Computed values

| Compound | Case | Method | Remark | Result |
|---|---|---|---|---|
| Mo(acac)3* on Mo(110) with 6.8 O* per nm² | 1.75 nm² cell, acac: acetylacetonate | r2SCAN+rVV10//rev-vdW-DF2 | the same calculation in rev-vdW-DF2 missed its lab check on clean surfaces | surface binding energy of the adsorbate, Eb (negative if bound) -5.36 eV; shift in adsorption energy vs. the clean surface (positive if weaker) 1.92 eV |
| SOCl2 on Ir(111) precovered with 0.25 ML O in fcc sites, (2×2) cell | coverage 0.98 per nm², intact | r2SCAN+rVV10 in VASP | not checked against measurements; at best metastable, as a reacted form is lower in r2SCAN+rVV10 | adsorption energy, negative when adsorption is favourable -1.39 eV |
| HCOOH* on dmbd-precovered Ru(0001) (1.3 dmbd/nm²) | 1.59 nm² cell, dmbd: 2,3-dimethylbutadiene | optB88-vdW//rev-vdW-DF2 | the same calculation in rev-vdW-DF2 missed its lab check on clean surfaces | surface binding energy of the adsorbate, Eb (negative if bound) -0.79 eV |
| SiHMe3 adsorbed on bare monoclinic HfO2(001) | coverage 0.95 per nm², intact | r2SCAN+rVV10 | not checked against measurements; the surface is metastable, as it has a lower form; at best metastable, as a reacted form is lower in r2SCAN+rVV10 | adsorption energy, negative when adsorption is favourable -1.03 eV |